{"compound": "orthorhombic C2H3N", "space_group": "Cmc2_1, orthorhombic", "system": "P = 3 GPa", "method": "rVV10", "direction-averaged hole mass m_h (harmonic mean) [m_e]": 1.405}
{"compound": "tetragonal CuPtAsO", "space_group": "P4/nmm, tetragonal", "method": "PET-OMAD-S (machine-learned potential)", "elastic tensor component C44 [GPa]": 7.64, "Poisson's ratio (Hill)": 0.386}
{"compound": "rhombohedral Zn6MgS6Se", "space_group": "R3m, rhombohedral", "system": "(0001) biaxial strain, ε = +1%", "method": "r2SCAN meta-GGA", "direction-averaged hole mass m_h (harmonic mean) [m_e]": 0.477, "strain-induced change in total energy [meV/atom]": 1.778, "avg. in-plane stress (+ = tension) [GPa]": 1.466}
{"compound": "trigonal GaNiAgSc", "space_group": "P-3m1, trigonal", "method": "PET-OMat-S (machine-learned potential)", "Debye temperature from elastic constants [K]": 312.4}
{"compound": "Np2Te5", "space_group": "P42/nmc", "method": "rVV10", "density of electronic states g(E) within roughly 0.4 eV on either side of the Fermi level [states/eV per atom]": 1.248, "spin polarisation in the vicinity of the Fermi level [%]": 80.63}
{"compound": "triclinic ordered HgS0.25Se0.25Te0.5", "space_group": "P1, triclinic", "method": "SOGGA11", "remark": "doubtful: the gap is so narrow that the bands may be crossed or inverted", "calculated energy band gap [eV]": 0.14}
{"compound": "tetragonal Al5SiS4", "space_group": "I4/m, tetragonal", "method": "PET-OMAD-S (machine-learned potential)", "volume per atom [Å^3/atom]": 16.8}
{"compound": "Rb3CrH6", "space_group": "Fm-3m", "method": "B1WC", "maximum site-projected spin moment [μ_B]": 2.946}
{"compound": "orthorhombic PbPdHf", "space_group": "Pnma, orthorhombic", "method": "MGGAC", "density of electronic states g(E) within roughly 0.4 eV on either side of the Fermi level [states/eV per atom]": 0.510}
{"compound": "As2Se3", "system": "2D sheet", "method": "MACE-MPA-0 (machine-learned potential)", "wavenumber of the lowest-lying optical phonon at the Brillouin zone centre (negative if imaginary) [cm-1]": 35.50}
{"compound": "hexagonal YSH", "space_group": "P-6m2, hexagonal", "method": "PBEsol+SOC", "calculated energy band gap [eV]": 1.45}
{"compound": "tetragonal Zn4Ag5", "space_group": "I4/mmm, tetragonal", "method": "PET-OMat-S (machine-learned potential)", "isotropic shear modulus μ (Hill approximation) [GPa]": 20.93, "VRH-averaged elastic modulus E [GPa]": 57.75, "elastic tensor component C11 [GPa]": 115.9, "elastic tensor component C12 [GPa]": 57.33, "elastic tensor component C13 [GPa]": 71.35, "elastic tensor component C33 [GPa]": 88.54}
{"compound": "Zn7Sn", "space_group": "Fm-3m", "method": "r2SCAN meta-GGA", "density of electronic states g(E) within roughly 0.2 eV on either side of the Fermi level [states/eV per atom]": 0.288}
{"compound": "VCuAl", "space_group": "P4/nmm", "system": "-1% biaxial strain in the (100) plane", "method": "BEEF-vdW", "density of electronic states g(E) within roughly 0.2 eV on either side of the Fermi level [states/eV per atom]": 0.563, "strain-induced change in total energy [meV/atom]": 1.789, "avg. in-plane stress (+ = tension) [GPa]": -1.915}
{"compound": "monoclinic Re2Y2CSi2", "space_group": "C2/m, monoclinic", "system": "P = 6 GPa", "method": "GGA-PBEsol", "volume per atom [Å^3/atom]": 16.1}
{"compound": "monoclinic PbBePSb", "space_group": "Cc, monoclinic", "method": "HSE06 hybrid DFT", "ΔH_f [eV per atom]": 0.01}
{"compound": "trigonal ordered Cd0.125Zn0.875O", "space_group": "P3m1, trigonal", "method": "GGA-PBEsol", "volume per atom [Å^3/atom]": 12.3}
{"compound": "tetragonal Sr4PBiS", "space_group": "I4mm, tetragonal", "system": "P = 3 GPa", "method": "PBEsol+D3(BJ)", "direction-averaged hole mass m_h (harmonic mean) [m_e]": 0.443}
{"compound": "Mg2Ga2S2Se3", "space_group": "P-3m1", "method": "SevenNet-l3i5+D3(BJ) (machine-learned potential)", "isotropic shear modulus μ (Hill approximation) [GPa]": 21.68, "VRH-averaged elastic modulus E [GPa]": 55.60, "elastic tensor component C11 [GPa]": 87.58, "elastic tensor component C12 [GPa]": 37.05, "elastic tensor component C13 [GPa]": 18.36, "elastic tensor component C33 [GPa]": 67.77}
{"compound": "trigonal NbTaTiN3", "space_group": "P3m1, trigonal", "method": "PET-OMat-S (machine-learned potential)", "incompressibility [GPa]": 281}
{"compound": "triclinic HgAu2SiSeTe3", "space_group": "P1, triclinic", "method": "r2SCAN meta-GGA", "remark": "doubtful", "conduction-band effective mass [m_e]": 0.30}
{"compound": "orthorhombic CoPS", "space_group": "Pca2_1, orthorhombic", "method": "PBEsol+DMFT", "largest lasting magnetic moment of any d shell in the paramagnetic regime [μ_B]": 0.031, "largest equal-time local magnetic moment of any d shell [μ_B]": 1.311}
{"compound": "C10H8ClP3", "space_group": "P-1", "method": "HSE06+D3(BJ)", "calculated energy band gap [eV]": 2.57}
{"compound": "H4CuO2Cl2", "space_group": "Pmna", "system": "at 7.5 GPa", "method": "PBEsol+DMFT", "largest lasting magnetic moment of any d shell in the paramagnetic regime [μ_B]": 0.903, "largest equal-time local magnetic moment of any d shell [μ_B]": 0.956}
{"compound": "CsCl-type RuTa", "method": "OFR2", "ΔH_f [eV per atom]": -0.26}
{"compound": "orthorhombic TiBr2I2", "space_group": "Cmmm, orthorhombic", "system": "under +3.6% shear between [001] and [100]", "method": "HSE06+D3", "calculated energy band gap [eV]": 1.28}
{"compound": "orthorhombic TiBaSb2", "space_group": "Cmcm, orthorhombic", "method": "AM05", "volume per atom [Å^3/atom]": 30.6}
{"compound": "tetragonal Mn2GeSe4", "space_group": "I-42m, tetragonal", "method": "MACE-MPA-0 (machine-learned potential)", "remark": "without LO-TO splitting", "highest-frequency Γ mode without LO–TO splitting [cm-1]": 254}
{"compound": "MgZnSn2Sb4", "space_group": "I-4", "method": "r2SCAN meta-GGA", "unit-cell parameter a [Å]": 6.424, "unit-cell parameter c [Å]": 38.53, "crystal density [g/cm^3]": 5.101, "mean nearest-neighbour distance [Å]": 2.745}
{"compound": "hexagonal Pb3Ni2IrLa3", "space_group": "P-62m, hexagonal", "system": "(0001) biaxial strain, ε = -0.75%", "method": "PET-MAD-S 1.6 (machine-learned potential)", "strain-induced change in total energy [meV/atom]": 0.947, "avg. in-plane stress (+ = tension) [GPa]": -0.882}
{"compound": "CrSn4C5", "space_group": "P3m1", "method": "PET-OMat-S (machine-learned potential)", "remark": "without LO-TO splitting", "highest-frequency Γ mode without LO–TO splitting [cm-1]": 676}
{"compound": "RbAuC2", "space_group": "P4/mmm", "method": "HSE06 hybrid DFT", "calculated direct band gap [eV]": 3.227, "isotropic shear modulus μ (Hill approximation) [GPa]": 16.35, "VRH-averaged elastic modulus E [GPa]": 42.20, "elastic tensor component C11 [GPa]": 24.93, "elastic tensor component C12 [GPa]": 12.14, "elastic tensor component C13 [GPa]": 0.68}